When a Ga atom (bonded to 4 O; to 5 O without the defect; 2.18 Å from the defect) at an O vacancy (charge 0; the missing O was bonded to 3 Ga; nearest metals Ga at 1.5 Å, Ga at 1.6 Å, Ga at 2.2 Å, Ga at 3.4 Å and Ga at 3.7 Å) in amorphous ternary oxide containing gallium and zinc in a mole ratio of 5 to 1 is calculated with HSE06 on r2SCAN geometries (remark: such values missed their lab check; a learned potential made the glass), the quadrupole interaction constant C_Q of the ⁷¹Ga nucleus is 23.1 MHz.
We ran r2SCAN+rVV10 on r2SCAN geometries on interstitial Ni in amorphous Al₂O₃ (net charge -1, Fermi energy at midgap, cell average over ground-state sites) (remark: not checked against measurements; a learned potential made the glass) and found that its insertion energy relative to bulk Ni is 4.18 eV and its solution energy relative to an isolated Ni atom is -0.66 eV.
We ran r2SCAN on rhenium at the coincidence-lattice interface of molybdenum (110) with the aluminum-terminated (0001) face of α-phase Al₂O₃ (substitution at the most compressed Mo site, coverage one solute per 0.77 nm², 11 and 4 surface cells matched, relative rotation 7.1°, Al₂O₃ strained 2.4% and -3.9%) (remark: not checked against measurements; an idealized interface, with no sites tried inside the Al2O3; the cell's two interfaces act on each other across the thin layer) and found that its segregation energy from substitutional solution in bulk molybdenum (negative when the solute is bound) is 0.35 eV.
We ran ωB97X-D3(BJ) on an intermediate of the gas-phase ligand exchange IrCp(CO)2 + AlH3 → IrH(CO)2 + AlH2Cp (singlet state, old and new bonds both present) and found that its entropy with respect to the infinitely separated reactants (298 K, 1 bar) is -145.8 J/(mol K), its r(Ir–Al) for the extra bond linking the two reactants is 2.62 Å, its MBO(Ir–Al) for the additional bond between reactants 1 and 2 is 0.43 and its Hirshfeld fragment charge (first reactant) is 0.10 e.